Al₄La₃Ge₂ (C2/m), bismuth atom occupying a germanium lattice site, 1 in every 6 substituted by r²SCAN+SOC -> DOS near E_F (about ±0.4 eV) 0.337 states/eV per atom
AgTeF₆ (P-31c), bismuth atom occupying a tellurium lattice site, 1 in every 4 substituted by MS0 -> DOS near E_F (about ±0.4 eV) 0.182 states/eV per atom
RuMnLaC₂ (I-4m2), neutral ruthenium vacancy, 25-atom supercell by N12 -> DOS near E_F (about ±0.4 eV) 0.718 states/eV per atom, electron spin polarization in an energy window around E_F -22.59 %, total magnetic moment per cell 6.192 Bohr magnetons, maximum spin magnetic moment on a single atom 1.426 Bohr magnetons
Zr2NbPt9 (P4/mmm) by HISS -> DOS near E_F (about ±0.4 eV) 0.441 states/eV per atom